Computed values

vdW-DF3-opt1 gives AuBiF6 [Fm-3m] a computed energy gap of 0.0 eV. PBEsol predicts that Mg3RuPd2Pb3 [P-62m] (remark: without LO-TO splitting) has a highest phonon wavenumber at q = 0 (without LO–TO splitting) of 223 cm-1. SevenNet-l3i5 (machine-learned potential) gives AuAg4CuSn4 [Pm] (+1% (100) biaxial strain) an average volume per atom of 22 Å3/atom. PBEsol predicts that GaGeSb [P-3m1] has an average volume per atom of 27 Å3/atom. HSE06 gives Ge9C [I-4] an average volume per atom of 20 Å3/atom. SevenNet-l3i5 (machine-learned potential) gives Mg2AlNbO6 [Fm-3m] a lowest optical phonon frequency at Γ (imaginary shown as negative) of -313.8 cm-1. HSE06 gives MgCu2TiSe4 [I-4] (constrained to the MgCu2TiS4 lattice) a computed energy gap of 1.9 eV. vdW-DF-cx gives Fe3CoNi12 [P4/mmm] a density of states N(E) averaged over approximately EF ± 0.4 eV of 1.037 states/eV per atom, a spin polarization near the Fermi level of -65.26 % and a maximum site-projected spin moment of 2.883 μB.